Computed values

Compound; Symmetry; Case; Functional; Remark; Result
ZnSnO3; R32, No. 155; -; SevenNet-l3i5 (machine-learned potential); without LO-TO splitting; top optical phonon 621 cm-1
KLiVF6; F-43m, No. 216; -; PBE; -; energy of formation -2.91 eV/atom
beta-Mg2P2O7; C2/m, No. 12; +0.8% biaxial strain in the (001) plane; MACE-MPA-0 (machine-learned potential); -; "energy relative to the unstrained cell 0.792 meV/atom; mean in-plane stress, positive in tension 1.426 GPa"
NaPbI3; Pm-3m, No. 221; -; PBE; -; hole mass (harmonic mean over directions) 0.137 m_e
Fe2GaP; P21; -; PBEsol; -; "lattice constant a 4.505 Å; lattice constant b 4.489 Å; lattice constant c 4.512 Å; density 7.747 g/cm³; mean distance to the nearest neighbour 2.243 Å; β of the conventional cell 93.77 °"
Mg4Zn3O7; R-3m; +3% uniaxial strain along [1-100], other dimensions held; PBEsol; -; mean electron mass 0.32 m_e
InGaBSb3; P3m1, No. 156; -; PET-OMAD-S (machine-learned potential); -; bulk modulus 55 GPa
GeSi2; P3m1, No. 156; -; revPBE; doubtful: it includes the strain energy of another functional's geometry; energy of formation 0.04 eV/atom